Calculated properties

[scalar-relativistic CCSD(T)] an isolated pair of neutral N and Cl atoms, lowest electronic state found, relative to the separate atoms (remark: not checked against measurements): interatomic potential energy U(r) at r = 0.8 Å = 68.82 eV, interatomic potential energy U(r) at r = 0.9 Å = 36.99 eV, interatomic potential energy U(r) at r = 1 Å = 18.76 eV, interatomic potential energy U(r) at r = 1.1 Å = 8.487 eV, interatomic potential energy U(r) at r = 1.2 Å = 2.816 eV, interatomic potential energy U(r) at r = 1.3 Å = -0.223 eV
[DFT-r2SCAN] In-Ga-Zn oxide (amorphous, 1:1:2 metal atomic ratio), O atom (bonded to 1 In, 2 Ga and 1 Zn at 1.87 to 2.28 Å), defect-free, melt-quenched sample 5 (remark: such values missed their lab check; a learned potential made the glass): ¹⁷O C_Q = 1.71 MHz, EFG asymmetry parameter η = 0.83
[PBEsol on HSE06 geometries] diamond cubic Si (No. 227), boron in an interstitial position (B_i), charge 0, spin 1/2, about Cs symmetry, nucleus: Si with 1 B at 1.98 Å and 3 Si at 2.36 to 2.52 Å, part of the defect, 1.98 Å from the atom with the most spin (remark: this charge is never the stable one): Voronoi spin population of the atom = 0.039 electrons
[LAK + Landauer transport] Al substituting for Sc at the Σ3 (112)[1-10] symmetric tilt grain boundary in L12 Al3Sc, 1.22 at/nm² of solute (remark: the same calculation in r2SCAN missed its lab check on pure metals' clean boundaries; may not be converged): segregation-induced change in GB specific resistance = 0.030 fΩ m², resistance-area product = 1.80 fΩ m², ⟨R⟩, average electron reflection probability = 50.3 %, Landauer conductance per unit area = 0.2792 ×10¹⁵ S/m²
[optB88-vdW//rev-vdW-DF2] the reaction CHNH2* → NH2* + CH* on Ru(10-11) (remark: not checked against measurements): ΔE of reaction with adsorbates at infinite separation = -1.24 eV
[DFT-r2SCAN] interstitial O solute at the asymmetric 52.2° Σ75 (3 -4 0)/(2 -11 10) boundary in fcc Rh, stability rank 2 (of 164 sites, from the most stable down) by ML interatomic potential, 0.92 solute atoms per nm² of area (remark: the solute changed the boundary's structure): d_min(O-Rh) = 1.98 Å, Bader charge of the O solute = -0.87 e, Voronoi atomic volume at the oxygen solute = 12.2 Å3
[r2SCAN+rVV10] hydroxylated rutile SnO2(110), with 4.7 terminal OH and 4.7 bridging OH per nm², after replacing 4.7 OH per nm² by F, 1.29 nm² cell (remark: sensitive to the slab's thickness): mean atoms-in-molecules (AIM) charge by Bader partitioning for added F with Sn coordination number 1 = -0.74 e, d_F-Sn (avg.), added F bound to 1 Sn = 1.957 Å
[r2SCAN on r2SCAN+rVV10 geometries] bare (110)-oriented tungsten surface, surface W atom (bonded to 10 W, and to W and Cl of the adsorbate; level with the adsorbate-free surface's top heavy atom; one of 2 alike) beside reacted WCl5 (split into Cl3W (on W) and 2 × Cl (on W)), surface coverage 0.88 nm⁻² (remark: other products may be lower): net Bader charge of the tungsten atom in the ground state = 0.09 e, Bader charge on core-ionised W, counting the hole's positive charge = -0.52 e, CLS_max − CLS_min for W 4f7/2 over like atoms (initial state) = 0.26 eV
[DFT-r2SCAN] glassy InGaZnO4, O atom (bonded to 3 In and 1 Zn; 2.80 Å from the defect) at an O vacancy holding two H (charge 0; as two H on metals; the missing O was bonded to 2 In, 1 Ga and 1 Zn; nearest metals Ga at 2.1 Å, In at 2.2 Å, Zn at 2.3 Å, In at 2.5 Å and Zn at 3.2 Å) (remark: not checked against measurements; a learned potential made the glass; with the core hole its sign may differ): O 1s XPS binding energy shift (initial-state approximation) referenced to the mean of all O sites in the defect-free film = -0.04 eV, defect-induced initial-state shift in the O 1s binding energy of the same atom = -0.07 eV
[r2SCAN on HSE06 geometries] 4H-SiC, germanium–vacancy defect pair (Ge_Si–Va_C), 4H polytype, charge +1, spin 1/2, on the hexagonal site of Si and the quasi-cubic site of C, about Cs symmetry, nucleus: C with 4 Si at 1.86 to 1.89 Å, 1.86 Å from the atom with the most spin, mean of 2 alike (remark: in a test radical the isotropic part was over 25% off the all-electron value): ¹³C isotropic hyperfine parameter a_iso = 17.7 MHz, anisotropic ¹³C HFC A_aniso (A∥ = A_iso + 2A_aniso) = 2.53 MHz
[transition-state theory on RPBE//r2SCAN+rVV10] amorphous SiO2 with 4.1 OH per nm², etch step (*O)Si(OH)3 + H2O(g) → *OH + Si(OH)4(g) (H2O breaking the last Si-O back bond, with a neighbouring group of the surface as the proton's relay; once the site has reacted with 1 H2O), at a site where one Si atom starts bonded to O at 1.61, O at 1.62, O at 1.63, O at 1.64 Å, 1.45 nm² cell (remark: r2SCAN+rVV10 missed its lab check on barriers; one patch of a glass that a learned potential made; one site of one small amorphous model; the products lie above the transition state; the surface is metastable, as it has a lower form): log10 of the gas-surface reaction rate per open site in s⁻¹ at 1 Torr and 25 °C, gas phase as the initial state = -16.3, log10 of the gas-surface reaction rate per open site in s⁻¹ at 1 Torr and 250 °C, gas phase as the initial state = -8.9, log10 of the gas-surface reaction rate per open site in s⁻¹ at 1 Torr and 600 °C, gas phase as the initial state = -4.8, log10 of the unimolecular rate constant in s⁻¹ at 25 °C, adsorbed state to transition state = -8.0
[rev-vdW-DF2] transition state for S penetration into the Al(111) surface, S coverage 2.0 atoms/nm², between the most stable surface site and the most stable subsurface site up to 2.15 Å deep: ν⊥(S) (lower of two modes perpendicular to the path, fixed host) = 132 1/cm, wavenumber ν̃ of the higher of two localised S modes across the path in a static lattice = 242 1/cm